Simulation summary

low-density amorphous InGaZnO4 (5.53 g/cm³), Ga atom (bonded to 4 O; 3.36 Å from the defect) at an O vacancy (charge 0; the missing O was bonded to 2 In and 2 Ga; nearest metals Ga at 1.8 Å, In at 1.9 Å, Ga at 2.4 Å, In at 2.6 Å and Ga at 3.4 Å) by LAK on r2SCAN geometries (remark: such values missed their lab check; a learned potential made the glass) => ⁷¹Ga quadrupole coupling C_Q (eQV_zz/h) -19.1 MHz
amorphous gallium-zinc oxide (1:1 Ga:Zn), Ga atom (bonded to 4 O at 1.78 to 1.88 Å), sample 4, generated by quenching, no defect introduced by HSE06 on r2SCAN geometries (remark: such values missed their lab check; a learned potential made the glass) => ⁷¹Ga quadrupole coupling C_Q (eQV_zz/h) -16.8 MHz
amorphous indium-gallium oxide (3:1 In:Ga), Ga atom (bonded to 4 O at 1.82 to 1.89 Å) (the lower in coupling of 2 such), sample 6, generated by quenching, no defect introduced by DFT-r2SCAN (remark: such values missed their lab check; a learned potential made the glass) => ⁷¹Ga quadrupole coupling C_Q (eQV_zz/h) 13.2 MHz, asymmetry ηQ of the quadrupole coupling tensor 0.83
amorphous indium-gallium oxide (1:1 In:Ga), Ga atom (bonded to 5 O at 1.89 to 2.15 Å), sample 8, generated by quenching, no defect introduced by DFT-r2SCAN (remark: such values missed their lab check; a learned potential made the glass; the sign means little, as η is near 1) => ⁷¹Ga quadrupole coupling C_Q (eQV_zz/h) 15.2 MHz, asymmetry ηQ of the quadrupole coupling tensor 0.91
amorphous Ga-Zn oxide (Ga:Zn = 5:1), Ga atom (bonded to 5 O; to 4 O without the defect; 3.70 Å from the defect) at an O vacancy (charge +2; the missing O was bonded to 2 Ga and 1 Zn; nearest metals Zn at 2.2 Å, Ga at 2.4 Å, Ga at 2.9 Å, Zn at 3.3 Å and Ga at 3.3 Å) by HSE06 on r2SCAN geometries (remark: such values missed their lab check; a learned potential made the glass; includes a lasting rearrangement of the glass) => ⁷¹Ga quadrupole coupling C_Q (eQV_zz/h) 11.9 MHz
a-Ga2O3, Ga atom (with a share of the trapped electrons; neighbours O at 1.89, 1.95 and 2.00 Å; nearest metal Ga at 2.48 Å; 1.83 Å from the defect) at an O vacancy holding one H (charge -1; as H on metal; the missing O was bonded to 3 Ga; nearest metals Ga at 1.5 Å, Ga at 1.8 Å, Ga at 2.2 Å, Ga at 3.3 Å and Ga at 3.4 Å) by LAK on r2SCAN geometries (remark: such values missed their lab check; a learned potential made the glass; metals trap two of the electrons; the sign means little, as η is near 1) => ⁷¹Ga quadrupole coupling C_Q (eQV_zz/h) -18.3 MHz, asymmetry ηQ of the quadrupole coupling tensor 0.96
amorphous 3:2:1 indium-gallium-zinc oxide, Ga atom (bonded to 4 O; 3.90 Å from the defect) at an O vacancy (charge +2; the missing O was bonded to 2 In, 1 Ga and 1 Zn; nearest metals In at 2.3 Å, In at 2.3 Å, Ga at 2.3 Å, Zn at 2.4 Å and Ga at 3.6 Å) by HSE06 on r2SCAN geometries (remark: such values missed their lab check; a learned potential made the glass; includes a lasting rearrangement of the glass) => ⁷¹Ga quadrupole coupling C_Q (eQV_zz/h) 20.0 MHz
amorphous In-Ga oxide (In:Ga = 1:5), Ga atom (bonded to 4 O; 3.19 Å from the defect) at an O vacancy (charge +2; the missing O was bonded to 4 Ga; nearest metals Ga at 2.1 Å, Ga at 2.3 Å, Ga at 2.4 Å, Ga at 2.7 Å and Ga at 3.1 Å) by HSE06 on r2SCAN geometries (remark: such values missed their lab check; a learned potential made the glass; includes a lasting rearrangement of the glass; the sign means little, as η is near 1) => ⁷¹Ga quadrupole coupling C_Q (eQV_zz/h) 21.0 MHz
amorphous 1:2:1 indium-gallium-zinc oxide, Ga atom (bonded to 4 O; 2.90 Å from the defect) at interstitial H (charge -1; as a hydroxyl; nearest metals Ga at 2.4 Å, Ga at 2.4 Å, In at 2.8 Å, Ga at 2.9 Å and Ga at 3.0 Å) by DFT-r2SCAN (remark: such values missed their lab check; a learned potential made the glass; it may ionize in a larger cell; metals trap two of the electrons, and in HSE06 such forms are almost never as stable as charge +1; includes a lasting rearrangement of the glass) => ⁷¹Ga quadrupole coupling C_Q (eQV_zz/h) 21.4 MHz, asymmetry ηQ of the quadrupole coupling tensor 0.61
amorphous indium-gallium oxide (1:2 In:Ga), Ga atom (bonded to 5 O at 1.88 to 2.04 Å), sample 8, generated by quenching, no defect introduced by DFT-r2SCAN (remark: such values missed their lab check; a learned potential made the glass) => ⁷¹Ga quadrupole coupling C_Q (eQV_zz/h) -26.2 MHz, asymmetry ηQ of the quadrupole coupling tensor 0.20
amorphous gallium-zinc oxide (2:1 Ga:Zn), Ga atom (bonded to 5 O at 1.85 to 2.03 Å), sample 7, generated by quenching, no defect introduced by HSE06 on r2SCAN geometries (remark: such values missed their lab check; a learned potential made the glass) => ⁷¹Ga quadrupole coupling C_Q (eQV_zz/h) 16.1 MHz
amorphous 1:4:1 indium-gallium-zinc oxide, Ga atom (bonded to 4 O; 2.64 Å from the defect) at an O vacancy (charge +2; the missing O was bonded to 1 In and 2 Ga; nearest metals Ga at 2.1 Å, In at 2.1 Å, Ga at 2.6 Å, Ga at 3.0 Å and In at 3.5 Å) by HSE06 on r2SCAN geometries (remark: such values missed their lab check; a learned potential made the glass) => ⁷¹Ga quadrupole coupling C_Q (eQV_zz/h) 27.8 MHz
amorphous In-Ga-Zn oxide (In:Ga:Zn = 2:1:3), Ga atom (bonded to 4 O; 3.04 Å from the defect) at interstitial H (charge -1; as H on metal; nearest metals Zn at 1.6 Å, Zn at 1.7 Å, Ga at 2.5 Å, Zn at 2.5 Å and Ga at 3.0 Å) by HSE06 on r2SCAN geometries (remark: such values missed their lab check; a learned potential made the glass; usually not the lowest form at this charge) => ⁷¹Ga quadrupole coupling C_Q (eQV_zz/h) 20.4 MHz
amorphous gallium-zinc oxide (1:2 Ga:Zn), Ga atom (with a share of the trapped electrons; neighbours O at 1.88, 1.90 and 1.91 Å; nearest metal Zn at 2.42 Å; 4.68 Å from the defect) at interstitial H (charge -1; as a hydroxyl; nearest metals Ga at 2.5 Å, Zn at 2.6 Å, Zn at 2.7 Å, Zn at 2.8 Å and Ga at 2.8 Å) by HSE06 on r2SCAN geometries (remark: such values missed their lab check; a learned potential made the glass; metals trap two of the electrons, and in HSE06 such forms are almost never as stable as charge +1) => ⁷¹Ga quadrupole coupling C_Q (eQV_zz/h) -13.1 MHz, asymmetry ηQ of the quadrupole coupling tensor 0.56
amorphous 2:3:1 indium-gallium-zinc oxide, Ga atom (bonded to 5 O; 3.07 Å from the defect) at an O vacancy (charge +2; the missing O was bonded to 1 In and 2 Ga; nearest metals Ga at 2.0 Å, In at 2.0 Å, Ga at 3.0 Å, Ga at 3.1 Å and Ga at 3.5 Å) by DFT-r2SCAN (remark: such values missed their lab check; a learned potential made the glass) => ⁷¹Ga quadrupole coupling C_Q (eQV_zz/h) -11.7 MHz, asymmetry ηQ of the quadrupole coupling tensor 0.45
amorphous In-Ga oxide (In:Ga = 2:1), Ga atom (bonded to 6 O; 3.64 Å from the defect) at an O vacancy holding two H (charge 0; as two H on metals; the missing O was bonded to 2 In and 2 Ga; nearest metals In at 1.9 Å, Ga at 2.1 Å, In at 2.1 Å, Ga at 2.9 Å and Ga at 3.4 Å) by DFT-r2SCAN (remark: such values missed their lab check; a learned potential made the glass; includes a lasting rearrangement of the glass) => ⁷¹Ga quadrupole coupling C_Q (eQV_zz/h) 23.8 MHz, asymmetry ηQ of the quadrupole coupling tensor 0.44
amorphous 1:3:6 indium-gallium-zinc oxide, Ga atom (bonded to 4 O; 3.49 Å from the defect) at interstitial H (charge +1; as a hydroxyl; nearest metals Zn at 2.3 Å, Zn at 2.4 Å, Zn at 2.5 Å, Ga at 2.8 Å and Zn at 2.8 Å) by LAK on r2SCAN geometries (remark: such values missed their lab check; a learned potential made the glass) => ⁷¹Ga quadrupole coupling C_Q (eQV_zz/h) 10.5 MHz